DFT results

1. 3C-CSi (space group F-43m, #216), Fe atom occupying a Si lattice site, -1 charge state with 5 unpaired e⁻, excluding scattering by free carriers: HSE06 (partly with r²SCAN force constants) + T-matrix and Boltzmann transport (remark: the same calculation in r2SCAN missed its lab check on dopants that give free carriers; the defect's scattering is probably a little low; leaves out scattering by the defect's spin or reorientation; may not be converged in the phonon mesh) lattice thermal conductivity at 300 K (1e17 defects/cm³) 540 W/(m K), lattice thermal conductivity at 300 K (1e18 defects/cm³) 526 W/(m K), lattice thermal conductivity at 300 K (1e19 defects/cm³) 448 W/(m K), lattice thermal conductivity at 300 K (1e20 defects/cm³) 271 W/(m K), lattice thermal conductivity at 300 K (1e21 defects/cm³) 127 W/(m K)
2. B4 OZn, oxygen vacancies, charge state 0, 1×10²⁰ defects per cm³: HSE06 (partly with r²SCAN force constants) + T-matrix and Boltzmann transport (remark: the same calculation in r2SCAN missed its lab check; a lower structure may have been missed; this charge state may not be the stable one) lattice thermal conductivity at 300 K (perpendicular to c) 36.5 W/(m K), lattice thermal conductivity at 300 K (along c) 37.3 W/(m K)
3. MgO (space group Fm-3m), interstitial Fe, charge +2, 4 unpaired electrons, no free-carrier scattering, 1e20 defects/cm³: r²SCAN + T-matrix and Boltzmann transport (remark: this method missed its lab check on dopants that give free carriers; the defect's scattering is probably a little low; leaves out scattering by the defect's spin or reorientation; rough, as an atom is too loosely held to be harmonic) lattice thermal conductivity at 300 K (with only the defect's force-constant change, as if it had no mass) 31.5 W/(m K)
4. wurtzite AlN (space group P6_3mc, #186), B in an interstitial position, net charge +1 per defect, number density 1 x 10^20/cm^3, scattering by free charge carriers excluded: PBEsol (partly with r²SCAN force constants) + T-matrix and Boltzmann transport (remark: the same calculation in r2SCAN missed its lab check on dopants that give free carriers; the defect's scattering is probably a little low) lattice thermal conductivity at 300 K (perpendicular to c) 146 W/(m K), lattice thermal conductivity at 300 K (along c) 135 W/(m K)
5. wurtzite GaN (space group P6_3mc, #186), gallium vacancies, q = -3, defect density 1×10²⁰ cm⁻³, without phonon-carrier scattering, orientational average: PBEsol (partly with r²SCAN force constants) + T-matrix and Boltzmann transport (remark: the same calculation in r2SCAN missed its lab check on dopants that give free carriers; the defect's scattering is probably a little low; a lower structure may have been missed; this charge state may not be the stable one) lattice thermal conductivity at 300 K (free paths limited by boundaries to 20 nm) 13.6 W/(m K), lattice thermal conductivity at 300 K (free paths limited by boundaries to 100 nm) 25.9 W/(m K), lattice thermal conductivity at 300 K (free paths limited by boundaries to 1000 nm) 45.7 W/(m K)
6. sapphire (Al2O3), Be atom occupying an Al lattice site, -1 charge state, Be relaxed off-center, excluding scattering by free carriers, orientationally averaged: HSE06 (partly with r²SCAN force constants) + T-matrix and Boltzmann transport (remark: the same calculation in r2SCAN missed its lab check on dopants that give free carriers; the defect's scattering is probably a little low) lattice thermal conductivity at 300 K (1e17 defects/cm³) 37.3 W/(m K), lattice thermal conductivity at 300 K (1e18 defects/cm³) 37.3 W/(m K), lattice thermal conductivity at 300 K (1e19 defects/cm³) 36.7 W/(m K), lattice thermal conductivity at 300 K (1e20 defects/cm³) 32.7 W/(m K), lattice thermal conductivity at 300 K (1e21 defects/cm³) 21.7 W/(m K)
7. cubic BN, Be atom occupying a B lattice site, net charge -1 per defect, number density 1 x 10^20/cm^3, scattering by free charge carriers excluded: HSE06 (partly with r²SCAN force constants) + T-matrix and Boltzmann transport (remark: the same calculation in r2SCAN missed its lab check on dopants that give free carriers; the defect's scattering is probably a little low) lattice thermal conductivity at 300 K (free paths limited by boundaries to 20 nm) 66.3 W/(m K), lattice thermal conductivity at 300 K (free paths limited by boundaries to 100 nm) 202 W/(m K), lattice thermal conductivity at 300 K (free paths limited by boundaries to 1000 nm) 491 W/(m K)
8. Si-I, substitutional Br, defects of charge +1, ignoring scattering from mobile carriers: HSE06 (partly with r²SCAN force constants) + T-matrix and Boltzmann transport (remark: the same calculation in r2SCAN missed its lab check on dopants that give free carriers; rough, as it's largely extrapolated to long waves; rough, as its electronic state depends on the k-points) lattice thermal conductivity at 300 K (1e21 defects/cm³) 21.1 W/(m K)